HfO6SiZn2 (No. 146) was studied in DFT-PBE, where its harmonic average of the effective mass of holes over crystal directions equals 3.008 m0.
strontium cerium oxide (No. 156) (-2% biaxial strain in the (0001) plane) was studied in DFT (r2SCAN) (remark: doubtful), where its harmonic average of the effective mass of holes over crystal directions equals 3.935 m0.
Within revPBE, C2HfSi (No. 156) is found to have a harmonic average of the effective mass of holes over crystal directions of 0.862 m0.
AlLa2LuO6 (No. 8) was studied in DFT-PBE, where its harmonic average of the effective mass of holes over crystal directions equals 1.950 m0.
Within DFT-PBEsol, AlInN7Sc5 (No. 8) (-2.4% biaxial strain in the (001) plane) is found to have a harmonic average of the effective mass of holes over crystal directions of 0.541 m0, an energy difference ΔE with respect to the unstrained lattice of 19.86 meV atom⁻¹ and a mean in-plane normal stress in the tension-positive convention of -12.20 GPa.
Within DFT (r2SCAN), CoSbZr (No. 216) (on the lattice of ZrCoBi) is found to have a harmonic average of the effective mass of holes over crystal directions of 1.249 m0 and a largest atomic spin magnetic moment of 0.000 μB.
ordered Ga0.5Sc0.5N (No. 156) was studied in DFT-PBEsol, where its harmonic average of the effective mass of holes over crystal directions equals 2.345 m0.
Within DFT-PBE, a two-dimensional crystal of indium monochloride is found to have a harmonic average of the effective mass of holes over crystal directions of 0.684 m0 and a mean 2D Young's modulus of 11.08 N/m.
ordered Mg0.25Cd0.5Zn0.25Se (No. 44) was studied in DFT (r2SCAN), where its harmonic average of the effective mass of holes over crystal directions equals 0.330 m0 and its configurational energy (Amm2 ordering taken as zero) equals 6.346 meV atom⁻¹.
Li2AgAlN2 (Pmn21) (at 6 GPa) was studied in DFT-PBE, where its harmonic average of the effective mass of holes over crystal directions equals 1.583 m0.
Within PBE+D3(BJ), ordered GaSe0.25S0.75 (No. 156) (+1.6% biaxial strain in the (0001) plane) is found to have a harmonic average of the effective mass of holes over crystal directions of 0.307 m0, an energy difference ΔE with respect to the unstrained lattice of 4.018 meV atom⁻¹ and a mean in-plane normal stress in the tension-positive convention of 1.900 GPa.
WO3 (Pm-3m) was studied in DFT (r2SCAN) (remark: doubtful), where its harmonic average of the effective mass of holes over crystal directions equals 1.643 m0.